Computed values

Crystal	Space group	System	Functional	Remark	Result
vacuum-separated HfO2 (100) slab containing 6 cation planes and constructed from the non-centrosymmetric orthorhombic structure (space group Pca2_1)	-	polar axis: c, adsorbed H2O: 3 per face, cell area: 25 Å²	r2SCAN+rVV10	not checked against measurements; some molecules are loosely bound and turn easily; sensitive to the arrangement of H	mean cation–O bond length for 3-coordinate O on the lower-vacuum-level side 2.12 Å; Bader charge averaged over O sites bound to 3 cations on the face of lower vacuum level -1.33 e; mean bond distance of OH attached to 1 cation on the side with the lower vacuum level 2.12 Å; average net Bader charge of OH with 1 cation neighbor at the lower-vacuum-level surface -0.68 e; avg. bond length of OH bound to 2 cations (lower-E_vac face) 2.13 Å; atoms-in-molecules (AIM) charge averaged over OH species bonded to 2 cations on the face with the lower-lying vacuum level -0.67 e
polar orthorhombic (Pca21) Hf0.5Zr0.5O2 with Y on 12.5% of the cation sites and compensating vacancies on 3.12% of the O sites	-	(001) film at +2% biaxial strain, one quasi-random Hf14Zr14Y4O62 cell	HSE06 on r2SCAN+rVV10 geometries	not checked against measurements	calculated band-gap energy (counting any defect levels) 5.24 eV
cubic nickel monoaluminide	Pm-3m	compression ∥ [110], all other σ_ij = 0	r2SCAN	-	σ_true (compression positive) at compressive strain ε = 0.8% 1.77 GPa; σ_true (compression positive) at compressive strain ε = 2% 4.36 GPa; σ_true (compression positive) at compressive strain ε = 4% 8.21 GPa; σ_true (compression positive) at compressive strain ε = 6% 11.8 GPa; σ_true (compression positive) at compressive strain ε = 8% 14.4 GPa; σ_true (compression positive) at compressive strain ε = 10% 16.1 GPa
INT2 for aqueous NH3-assisted Si–N hydrolysis of the Si3N4 model cluster Si(NH2)2F-NHSiH3	-	3 further explicit waters, etchant at 1 mol/L, associative path; at this point: adduct	B3LYP-D4/C-PCM	-	d(Si–N) for the bond to the leaving group 1.738 Å; Si–O bond distance (new bond) 1.670 Å; angle subtended at the central atom by the added group and the leaving group 119 deg
amorphous Ga-Zn-O with Ga:Zn = 1:1	-	O atom (bonded to 2 Ga and 1 Zn; 3.47 Å from the defect) at an O vacancy (charge 0; the missing O was bonded to 2 Ga and 2 Zn; nearest metals Zn at 1.7 Å, Ga at 1.8 Å, Ga at 1.8 Å, Zn at 2.6 Å and Zn at 3.1 Å)	HSE06 on r2SCAN geometries	such values missed their lab check; a learned potential made the glass	C_Q (e²qQ/h) of ¹⁷O 6.21 MHz
Zn/O co-substituted wurtzite AlN (4.17% of cation sites Zn, 4.17% of anion sites O)	-	relaxed lattice parameters and positions (zero stress), one Al46Zn2N46O2 SQS, no configurational averaging	r2SCAN+rVV10	-	average Born effective charge of O perpendicular to the c axis -2.31 e; average cc component of the Born effective charge tensor of O -2.46 e
polar o-HfO2 with 3.12% of the cations replaced by Ca and 1.56% of the O sites left vacant as compensation	-	+1% biaxially strained (111) film, disorder represented by a single Hf31CaO63 SQS, concerted polarization flip along the tetragonal pathway	r2SCAN	not checked against measurements; the tetragonal structure is no minimum here, so the path may pass by others	polarisation switching barrier 61.1 meV per formula unit; energy of the switched state relative to the initial state, with the dopant sites unchanged 13.2 meV per formula unit; c-axis spontaneous polarization, half the polarization change on switching 45.6 μC/cm2
gas-phase reaction InBr → In + Br	-	-	r2SCAN-D4//PBE0-D3(BJ)	not checked against measurements; spin-orbit coupling is treated only roughly	bond dissociation energy at 298 K (as an enthalpy) 379.5 kJ mol⁻¹
clean Si(100)-p(2×2) with buckled dimers	-	Al atom (bonded to O and 2 C, and to Si of the surface) of intact adsorbed AlMe2(OiPr), θ = 0.85 nm⁻²	r2SCAN on r2SCAN+rVV10 geometries	at best metastable, as a reacted form is lower	Bader charge on Al in the ground state 2.24 e; Al Bader charge (core-hole state, incl. hole charge) 1.89 e; adsorbate's uptake of Bader electrons in response to core ionisation (overstates the charge transfer) 0.79
clean Rh(111) surface	-	O atom (bonded to Ru) of intact adsorbed RuO4, θ = 1.01 nm⁻²	r2SCAN+rVV10	partly dissociated, with a bond stretched by over 18%; at best metastable, as a reacted form is lower	internuclear distance of the oxygen-ruthenium bond 1.66 Å; vertical distance above the highest heavy atom of the adsorbate-free surface 3.5 Å
gas-phase reaction HfCl4 + HOSiH2OSiH2OH → Hf(OSiH2OSiH2OH)Cl3 + HCl	-	path: direct proton transfer from the second OH; second reactant: a molecular model of a pair of neighbouring silanols; surface modeled: silica	transition-state theory with Eckart tunneling on PW6B95-D3(BJ)//ωB97X-D3(BJ)	not checked against measurements; overstated, as the saddle lies below the reactants	decadic logarithm of the reaction rate constant in cm³ per molecule per second at 100 °C in the high-pressure limit -9.6; decadic logarithm of the reaction rate constant in cm³ per molecule per second at 200 °C in the high-pressure limit -10.0; decadic logarithm of the reaction rate constant in cm³ per molecule per second at 300 °C in the high-pressure limit -10.8; decadic logarithm of the reaction rate constant in cm³ per molecule per second at 400 °C in the high-pressure limit -11.5
B interstitial at the Σ11 (113)/[1-10] symmetric tilt GB in CoSi2 (fluorite structure)	-	1 solute atom per 0.94 nm²	RPBE	not checked against measurements; the fracture surfaces are metastable	change in ideal work of separation per segregant atom, Rice-Wang thermodynamic model, segregant at its most favourable site on either fracture surface (negative if embrittling) -0.40 eV
gas-phase dissociative electron attachment e⁻ + TeH(NMe2) → TeH⁻ + NMe2	-	-	ωB97M-V//ωB97X-D3(BJ)	not checked against measurements	thermochemical reaction threshold ΔE(0 K) -0.36 eV
cubic copper	Fm-3m	kink site on a step edge running along [011] on the (100) face, modeled as a stepped and kinked (11 -2 1) surface, not reconstructed, inter-kink distance = 7.6 Å, terrace width = 9.3 Å	RPBE on rescaled PBEsol geometries	the same calculation in r2SCAN+rVV10 missed its lab check; not converged with the slab's thickness or the k-mesh	kink energy 102 meV; estimated mean kink–kink distance for noninteracting thermal kinks at T = 25 °C 6.8 nm; estimated mean kink–kink distance for noninteracting thermal kinks at T = 200 °C 1.8 nm; estimated mean kink–kink distance for noninteracting thermal kinks at T = 400 °C 0.98 nm
gas-phase reaction SiH3(NiPr2) + H2O → SiH2(NiPr2)(OH) + H2	-	-	r2SCAN-D4//PBE0-D3(BJ)	not checked against measurements; the barrier from the reactants' complex may be much higher	enthalpy of activation, ΔH‡, at T = 298 K for a single step, with separated reactants as the zero of enthalpy 116.7 kJ mol⁻¹
amorphous In-Ga-Zn oxide (In:Ga:Zn = 1:2:1)	-	O vacancy (charge +1; the missing O was bonded to 1 In, 1 Ga and 1 Zn; nearest metals Ga at 2.0 Å, Zn at 2.0 Å, In at 2.9 Å, Ga at 3.1 Å and Ga at 3.2 Å)	HSE06	not checked against measurements; a learned potential made the glass	energy with respect to the mean of the two adjacent charge states (positive means this state is never stable) 0.42 eV
indium arsenide	-	H_{As} center, relaxed off-site H, interstitial–vacancy-like configuration, defect charge +2	PBEsol	the host's gap nearly or wholly closes in this functional	H self-force constant along the softest principal axis 1.0 eV/Å²; on-site force constant of H along the intermediate principal axis 1.4 eV/Å²; H self-force constant along the stiffest principal axis 2.6 eV/Å²
amorphous Al2O3 with 7.2 OH per nm²	-	tricarbonyl(trimethylenemethane)ruthenium adsorbed on a full inhibitor layer of ethanol (bound by EtOH + OH* → C2H5O* + H2O; 5.4 per nm²), less one molecule per cell,, 1.11 nm² cell, gas at 10 Pa	transition-state theory on HSE06-D3(BJ)//r2SCAN+rVV10	not checked against measurements; one patch of a glass that a learned potential made; the slab has a lower form; with estimated vibrations	lg θ_eq for molecular adsorption at 250 °C, with no reactions considered -7.1
the gas-phase dissociative electron attachment e⁻ + SiClBr2 → SiBr2⁻ + Cl	-	-	B2GP-PLYP-D3(BJ)//ωB97X-D3(BJ)	not checked against measurements	thermochemical reaction threshold ΔE(0 K) 1.43 eV
bare (100)-oriented TiN relative to amorphous Si3N4 with surface group densities of 4.3 nm⁻² for NH2 and 4.3 nm⁻² for NH	-	initial uptake of bis(cyclopentadienyl)ruthenium after the inhibitor acetic acid (100 Pa; a full layer wherever it stays), p_precursor = 10 Pa	transition-state theory on r2SCAN+rVV10 (no better than guessing on published processes)	this method missed its lab check on sticking probabilities; first steps on ideal surfaces, not a film's selectivity; one patch of a glass that a learned potential made; the limits are for a further step that takes 1 s or no time; the slab has a lower form; this approach missed its lab check on selectivity; uptake on TiN(100) may be too low	lower limit of lg(r_TiN(100)/r_Si3N4) at 150 °C -10.0; lower limit of lg(r_TiN(100)/r_Si3N4) at 250 °C -8.1; lower limit of lg(r_TiN(100)/r_Si3N4) at 350 °C -6.6; upper limit of lg(R_TiN(100)/R_Si3N4) at T = 150 °C -5.0; upper limit of lg(R_TiN(100)/R_Si3N4) at T = 250 °C -3.8; upper limit of lg(R_TiN(100)/R_Si3N4) at T = 350 °C -3.1
amorphous In-Ga-Zn oxide (In:Ga:Zn = 2:3:1)	-	O atom (bonded to 1 In, 1 Ga and 1 Zn at 1.87 to 2.08 Å), defect-free, quenched sample 2	r2SCAN	such values missed their lab check; a learned potential made the glass	C_Q (e²qQ/h) of ¹⁷O 5.15 MHz; electric-field-gradient (EFG) asymmetry η 0.32
hexagonal AlTi2C	P63/mmc	H bound to the Ti vacancy	r2SCAN+rVV10 on rescaled r2SCAN geometries	not checked against measurements; the lone vacancy reconstructs, with one Al atom moved from its own site to a site of Ti	log10 of the vacancy concentration per host atom required to trap 50% of the H at 100 °C -11.8; log10 of the vacancy concentration per host atom required to trap 50% of the H at 400 °C -6.6; log10 of the vacancy concentration per host atom required to trap 50% of the H at 800 °C -4.1
clean Ru(0001) surface	-	reaction Ti(NMe2)4 → C8H23N4Ti* + H* (by C-H scission; Ti(NMe2)4 = tetrakis(dimethylamido)titanium), in-plane cell area 1.01 nm²	r2SCAN+rVV10	crowded by its periodic images	d_TS(C–H) of the bond cleaved in the reaction 1.52 Å; minimum possible magnitude of the transition state's imaginary frequency 956 1/cm; ΔE_ZPE of the transition state with respect to the isolated reactants -0.10 eV
Ti + Ru system (two neutral atoms in free space)	-	lowest electronic state found, head-on collision, vs. center-of-mass energy	scalar-relativistic ωB97M-V	not checked against measurements	minimum internuclear distance at a collision energy of 1000 eV 0.587 Å; minimum internuclear distance at a collision energy of 3000 eV 0.4044 Å